Crystal  Symmetry  Case  lab value  Functional  Remark  Result
ZrSiO4  I41/amd  -  -  r2SCAN meta-GGA  -  hole hopping barrier 0.12 eV
ZnNiW₂O₈  P2/c  -  -  r2SCAN+U  -  density 7.91 g/cm³; energy above competing phases 0 meV/atom
Pd5InSe2  I4/mmm  (001) surface  -  r2SCAN meta-GGA  -  surface energy 0.07 J/m²
Lu2Ge2O7  C2/m  -  -  r2SCAN meta-GGA  -  density 6.76 g/cm³; energy above competing phases 28 meV/atom; cohesive energy 6.11 eV/atom
Cd₂Ge₂AsP₃  C2  H interstitial defect (Hᵢ)  -  r2SCAN, against HSE06's band edges  -  defect's donor level, below the conduction-band bottom 0.14 eV; defect's deepest level, from the nearer band edge 0.14 eV; defect's acceptor level, above the valence-band top 1.20 eV; formation energy of interstitial H⁺ at the valence-band top 0.67 eV
Ba₁₅CdO₄F₂₄  Cm  -  -  PBE0  -  volume 21.1 Å³ per atom
Cu2HgSe3  Cc  -  -  HSE06 hybrid DFT  -  calculated band gap 0.00 eV
CaV₂O₆  C2/m  -  -  r2SCAN meta-GGA  -  elongation of the equilibrium shape 1.37; flatness of the equilibrium shape 1.013; share of the equilibrium shape on its main form of face 52 %; mean surface energy of the equilibrium shape 0.50 J/m²; formation energy of a 5 nm particle -2.754 eV per atom; sphericity of the equilibrium shape 0.84
ZrTi₂S  Cmcm  (010) face  -  r2SCAN meta-GGA  -  work function 3.92 eV
HfCoGa₅  P4/mmm  -  -  r2SCAN meta-GGA  -  net moment 0.00 μB per atom
MnCo₅Al₆  Cmmm  -  -  r2SCAN meta-GGA  -  net moment 0.14 μB per atom
URu2Zn  P4/mmm  -  -  r2SCAN meta-GGA  -  largest atomic moment 0.53 μB; magnetisation 0.06 T; size of the spin polarisation at Fermi level 53 %; lead of parallel spins over the best other order 9 meV per magnetic atom
GaGeTe  R3̄m  -  density 5.46 g/cm³ (rhombohedral, calculated from lattice parameters, X-ray)  r2SCAN meta-GGA  -  density 5.20 g/cm³; energy above competing phases -4 meV/atom; cohesive energy 3.29 eV/atom
LuAlO₃ perovskite  -  -  -  r2SCAN+U, at the ground state's structure  -  estimated depth of Ce³⁺'s 5d level below the conduction band 0.93 eV
Mg4Al  C2/m  (001) surface  -  r2SCAN+rVV10  -  work function 3.78 eV
SmBiS₃  Pnma  neutral vacant S site (Va_{S})  -  r2SCAN+rVV10  4f moments left out  change of the net moment by a vacancy 0.00 μB
Ca₂V₂O₇  C2/m  (110) face, against: GaN  -  HSE06, as a correction to r2SCAN  -  ionisation energy by HSE06 7.97 eV; electron affinity by HSE06 3.06 eV
CuMgO₂  C2/m  -  -  r2SCAN+rVV10  -  volume 9.7 Å³ per atom
CoGa₆Sn₂  P6̄2m  -  -  r2SCAN meta-GGA  -  bulk modulus 67 GPa
Li₂BaSb₂  I4/mmm  -  -  r2SCAN+rVV10  -  net moment 0.00 μB per atom
VAg₂₀Au₁₅  Pmm2  -  -  r2SCAN meta-GGA  -  largest atomic moment 2.68 μB; magnetisation 0.07 T; size of the spin polarisation at Fermi level 9 %; lead of parallel spins over the best other order 18 meV per magnetic atom
BaY2S4  Pnma  -  -  r2SCAN+rVV10  -  bulk modulus 66 GPa
MnGa₇(BF₄)₈  P1  -  -  r2SCAN meta-GGA  -  bulk modulus 10 GPa
Gd₂Fe₁₇C₃  R3̄m  -  -  r2SCAN meta-GGA  -  energy of formation -0.05 eV per atom